Computed values

Within DFT-r2SCAN, the 24 In atoms in amorphous phase of InGaZnO4 (3 K/ps quench) (quenched, defect-free, sample ID 1) (remark: not checked against measurements; a learned potential made the glass) is found to have an rms deviation of per-atom initial-state In 1s shifts from their mean of 0.36 eV, a most negative In 1s core-level binding-energy shift from the average (initial-state approximation) of -0.51 eV and a most positive initial-state In 1s chemical shift from the average binding energy of these indium atoms of 0.67 eV.
tetragonal Ca5Ge3 (I4/mcm, no. 140) (structure optimized with r2SCAN) was studied in DFT-PBEsol (remark: the structure isn't fully relaxed), where its (ρ₀λ)_a, constant mean free path equals 109 ×10⁻¹⁶ Ω m², its product of bulk resistivity and electron mean free path for current along c, with constant mean free path equals 105 ×10⁻¹⁶ Ω m² and its ρ×λ figure of merit (constant mean free path, from the isotropic average of the conductivity tensor) equals 108 ×10⁻¹⁶ Ω m².
Within ωB97M-V/C-PCM//B3LYP-D4, the aqueous cleavage of the Si-O bond of SiF2-O in the ring SiF2O(SiH2O)2 (a cluster model of strained SiO2) by HF (3 further explicit waters, etchant at 1 mol/L, associative path) (remark: this method missed its lab check; the change with temperature is unreliable) is found to have a log10 of the Eyring rate constant per bond (s⁻¹) at 80 °C and 1 M etchant of 4.0.
Within r2SCAN+rVV10, atomic O adsorbed on bare zinc-blende ZnS(110) (0.82/nm² coverage) (remark: a bond of the surface opens) is found to have an energy cost of deforming the surface to its adsorbed geometry of 1.00 eV, an interaction energy of the deformed adsorbate and surface of -4.00 eV, an Ec^nl contribution to E_ads of -0.07 eV, an adsorption-induced change in zero-point energy of 0.08 eV and a largest harmonic wavenumber of the adsorbed species of 811 cm-1.